Calculated properties

Task: estimate the r2SCAN+rVV10 result for Na4ScPa3Se8 (#166).
Answer: distance between the nearest scandium and selenium atoms 2.77 angstrom, distance between the nearest protactinium and selenium atoms 2.90 angstrom and distance between the nearest sodium and selenium atoms 2.93 angstrom

Q: What does r2SCAN meta-GGA give for Ag3BrF3 (#12)?
A: The distance between the nearest silver and fluorine atoms is 2.17 angstrom and the distance between the nearest silver and bromine atoms is 2.69 angstrom.

Task: estimate the r2SCAN+rVV10 result for Fr2Li3I5 (C2/m).
Answer: distance between the nearest lithium and iodine atoms 2.72 angstrom and distance between the nearest francium and iodine atoms 3.85 angstrom

Q: What does r2SCAN+U+rVV10 give for CsMo3I3Cl4 (#163)?
A: The distance between the nearest molybdenum and chlorine atoms is 2.48 angstrom, the distance between the nearest molybdenum and iodine atoms is 2.80 angstrom, the distance between the nearest cesium and iodine atoms is 3.74 angstrom and the distance between the nearest cesium and chlorine atoms is 3.96 angstrom.

Task: estimate the r2SCAN meta-GGA result for silica (SiO2) (#198).
Answer: distance between the nearest silicon and oxygen atoms 1.60 angstrom

Task: estimate the r2SCAN meta-GGA result for Pd5AgZn6 (#65).
Answer: distance between the nearest palladium and zinc atoms 2.62 angstrom and distance between the nearest silver and zinc atoms 2.70 angstrom

Q: What does r2SCAN meta-GGA give for Ca2YPt4Ga3 (P-4m2)?
A: The distance between the nearest platinum and gallium atoms is 2.47 angstrom, the distance between the nearest yttrium and platinum atoms is 2.76 angstrom and the distance between the nearest calcium and gallium atoms is 3.20 angstrom.

Q: What does r2SCAN+rVV10 give for UTeI (#59)?
A: The distance between the nearest uranium and iodine atoms is 3.14 angstrom and the distance between the nearest uranium and tellurium atoms is 3.14 angstrom.

Task: estimate the r2SCAN+rVV10 result for Cs2KAgO2 (#58).
Answer: distance between the nearest silver and oxygen atoms 2.03 angstrom, distance between the nearest potassium and oxygen atoms 2.82 angstrom and distance between the nearest cesium and oxygen atoms 2.83 angstrom

Q: What does r2SCAN+rVV10 give for C13H13FN2O3 (#2)?
A: The distance between the nearest hydrogen and nitrogen atoms is 1.02 angstrom, the distance between the nearest carbon and hydrogen atoms is 1.08 angstrom, the distance between the nearest carbon and nitrogen atoms is 1.16 angstrom, the distance between the nearest carbon and oxygen atoms is 1.23 angstrom, the distance between the nearest carbon and fluorine atoms is 1.35 angstrom and the dNN(C–C) is 1.38 angstrom.

Q: What does r2SCAN meta-GGA give for Sc3TiNi8 (#160)?
A: The dNN(Ni–Ni) is 2.38 angstrom, the distance between the nearest scandium and nickel atoms is 2.76 angstrom and the distance between the nearest titanium and nickel atoms is 2.79 angstrom.

Task: estimate the r2SCAN meta-GGA result for Sr3Tc2O7 (I4/mmm).
Answer: distance between the nearest technetium and oxygen atoms 1.97 angstrom and distance between the nearest strontium and oxygen atoms 2.44 angstrom

Q: What does r2SCAN meta-GGA give for AgAl2 (#59)?
A: The distance between the nearest silver and aluminum atoms is 2.75 angstrom and the dNN(Al–Al) is 2.77 angstrom.

Task: estimate the r2SCAN meta-GGA result for Mg2Pt3Al5 (#36).
Answer: distance between the nearest platinum and aluminum atoms 2.50 angstrom and distance between the nearest magnesium and platinum atoms 2.69 angstrom

Task: estimate the r2SCAN meta-GGA result for HgCr4Se8 (#216).
Answer: distance between the nearest chromium and selenium atoms 2.50 angstrom and distance between the nearest mercury and selenium atoms 2.57 angstrom

Task: estimate the r2SCAN meta-GGA result for LaIn (#63).
Answer: dNN(In–In) 3.06 angstrom and distance between the nearest lanthanum and indium atoms 3.31 angstrom

Q: What does r2SCAN meta-GGA give for η-W4Fe2C?
A: The distance between the nearest tungsten and carbon atoms is 2.14 angstrom and the distance between the nearest tungsten and iron atoms is 2.46 angstrom.

Q: What does r2SCAN meta-GGA give for Eu5O4(SeO3)2Cl3 (#12)?
A: The distance between the nearest selenium and oxygen atoms is 1.67 angstrom, the distance between the nearest europium and oxygen atoms is 2.26 angstrom and the distance between the nearest europium and chlorine atoms is 2.89 angstrom.

Q: What does r2SCAN meta-GGA give for Nb2Ir9Cu (P4/mmm)?
A: The distance between the nearest niobium and iridium atoms is 2.69 angstrom, the distance between the nearest iridium and copper atoms is 2.72 angstrom and the dNN(Ir–Ir) is 2.72 angstrom.

Task: estimate the r2SCAN meta-GGA result for HfPdPtGa (F-43m).
Answer: distance between the nearest hafnium and palladium atoms 2.77 angstrom, distance between the nearest hafnium and platinum atoms 2.77 angstrom and distance between the nearest palladium and gallium atoms 2.77 angstrom

Task: estimate the r2SCAN meta-GGA result for SrPtAu2In (#44).
Answer: distance between the nearest platinum and gold atoms 2.65 angstrom, distance between the nearest platinum and indium atoms 2.75 angstrom and distance between the nearest strontium and platinum atoms 3.24 angstrom

Q: What does r2SCAN meta-GGA give for Cr8Rh (#139)?
A: The dNN(Cr–Cr) is 2.51 angstrom and the distance between the nearest chromium and rhodium atoms is 2.61 angstrom.

Task: estimate the r2SCAN meta-GGA result for Ti4ZnC2Sb (#187).
Answer: distance between the nearest titanium and carbon atoms 2.13 angstrom, distance between the nearest titanium and zinc atoms 2.86 angstrom and distance between the nearest titanium and antimony atoms 2.89 angstrom

Q: What does r2SCAN+rVV10 give for Sn3As2S6 (#147)?
A: The distance between the nearest arsenic and sulfur atoms is 2.27 angstrom and the distance between the nearest tin and sulfur atoms is 2.87 angstrom.

Task: estimate the r2SCAN meta-GGA result for YSc3Al4 (Pmma).
Answer: distance between the nearest scandium and aluminum atoms 2.94 angstrom and distance between the nearest yttrium and aluminum atoms 3.08 angstrom

Task: estimate the r2SCAN meta-GGA result for calcium tellurate (CaTeO4) (#14).
Answer: distance between the nearest tellurium and oxygen atoms 1.84 angstrom and distance between the nearest calcium and oxygen atoms 2.25 angstrom

Q: What does r2SCAN+rVV10 give for TlNpSn2Cl8 (#2)?
A: The distance between the nearest tin and chlorine atoms is 2.53 angstrom, the distance between the nearest neptunium and chlorine atoms is 2.73 angstrom and the distance between the nearest thallium and chlorine atoms is 3.12 angstrom.

Task: estimate the r2SCAN+rVV10 result for RbMnTiSe3 (P21/m).
Answer: distance between the nearest manganese and selenium atoms 2.44 angstrom, distance between the nearest titanium and selenium atoms 2.62 angstrom and distance between the nearest rubidium and selenium atoms 3.38 angstrom

Task: estimate the r2SCAN+rVV10 result for In3SiF7 (#8).
Answer: distance between the nearest silicon and fluorine atoms 1.67 angstrom and distance between the nearest indium and fluorine atoms 2.29 angstrom

Q: What does r2SCAN meta-GGA give for GdNi3 (#166)?
A: The dNN(Ni–Ni) is 2.42 angstrom and the distance between the nearest gadolinium and nickel atoms is 2.84 angstrom.

Task: estimate the r2SCAN meta-GGA result for Mg8CuZn4 (#87).
Answer: distance between the nearest copper and zinc atoms 2.55 angstrom and distance between the nearest magnesium and zinc atoms 2.80 angstrom

Task: estimate the r2SCAN meta-GGA result for BaMgB2O5 (C2).
Answer: distance between the nearest boron and oxygen atoms 1.36 angstrom, distance between the nearest magnesium and oxygen atoms 1.95 angstrom and distance between the nearest barium and oxygen atoms 2.71 angstrom